Crystal	Space group	Case	Functional	Remark	Result
Ta4Mo2RuCo	R-3m	under biaxial strain of -1% in the (0001) plane	MACE-MPA-0 (machine-learned potential)	-	cell volume per atom 15.8 Å³ per atom
Cs2CdS2O6	R-3m	-	PBE+D3(BJ)	doubtful	harmonic mean of the directional hole effective masses 5.461 m₀
defect chalcopyrite zinc gallium selenide	I-4	sheared by +0.75% between the [110] and [001] axes	DFT-PBEsol	-	harmonic mean of the directional hole effective masses 0.264 m₀; E(ε) − E(0) 0.152 meV atom⁻¹; tangential stress 0.270 GPa
rhombohedral Sb	R-3m	at 0.5 GPa	LDA (VWN)	doubtful: the k-mesh, or the interpolation on it, may be too coarse	electronic density of states near the Fermi level (within about 0.2 eV) 0.072 states/eV per atom
MoReSe4	P-6m2	-	rev-vdW-DF2	-	electronic density of states near the Fermi level (within about 0.2 eV) 0.595 states/eV per atom; spin polarisation of the electronic states near the Fermi level 9.27 %; maximum atom-resolved spin moment 0.281 μ_B
beta-germanium(IV) nitride	P6_3/m	-	rev-vdW-DF2	-	cell volume per atom 12.8 Å³ per atom
Zr2TaTiSi4	Pm	-	DFT-PBEsol	-	a-axis length 5.139 angstrom; lattice parameter b 3.721 angstrom; unit-cell parameter c 6.691 angstrom; ρ 6.796 g/cc; mean NN distance 2.528 angstrom; β (conventional cell) 90.05 degrees
PbZnI4	R-3m	-	PBE+D3(BJ)	-	electron effective mass m* 0.40 m₀
Pb2CGe	Cm	-	DFT-PBEsol	-	ΔEf 0.99 eV atom⁻¹
LiPC2O6	R32	-	DFT-PBE	-	cell volume per atom 10.3 Å³ per atom
Li2FeNiO4	I-4m2	-1.6% biaxial strain in the (110) plane	DFT-PBEsol	-	cell volume per atom 8.0 Å³ per atom
Cs3RbCl4	Cmmm	-	DFT-PBE	-	cell volume per atom 35.7 Å³ per atom